formula, symmetry, case, functional, remark, highest optical phonon frequency at Γ [cm^-1]
ZnMoN2, P63/mmc, biaxially strained by -1.5% in the (10-10) plane, r2SCAN meta-GGA, without LO-TO splitting, 758
In4BP4Sb, R3m, at 3 gigapascals, r2SCAN meta-GGA, without LO-TO splitting, 558
Mg2AlNO2, Cmc21, -, r2SCAN+D3(BJ), without LO-TO splitting, 793
PtPd3, R-3m, -, GGA-PBEsol, without LO-TO splitting, 229
ordered Sn0.2Si0.8, Imm2, -, r2SCAN meta-GGA, without LO-TO splitting, 494
ordered Hg0.75Zn0.25Te, Amm2, -, DFT-LDA, without LO-TO splitting, 169
LiZn2ScSe4, I-42m, -, HSE06 hybrid DFT, without LO-TO splitting, 342
AuPd, Pmmn, -, GGA-PBEsol, without LO-TO splitting, 195
Be3CdZn2S6, P3m1, -, PET-OMat-S (machine-learned potential), without LO-TO splitting, 613
LaAlSeS, Pm, biaxially strained by +1.6% in the (001) plane, PET-OMAD-S (machine-learned potential), without LO-TO splitting, 289
TiAg3, P63/mmc, -, EAM (force field), without LO-TO splitting, 218
ordered Zr0.5Ti0.5NbN2, Pmmm, -, GGA-PBEsol, without LO-TO splitting, 594
Ba3GeO5, P-43m, -, rigid-ion Morse (force field), without LO-TO splitting, 877
SrAg2Te2, P-3m1, -, HSE06 hybrid DFT, without LO-TO splitting, 126
TiRh5, Cmmm, "under uniaxial strain of +2% in the [001] direction, other dimensions fixed", PET-MAD-S 1.6 (machine-learned potential), without LO-TO splitting, 239
ScPt2Ga4, R-3m, -, SevenNet-0 (machine-learned potential), without LO-TO splitting, 205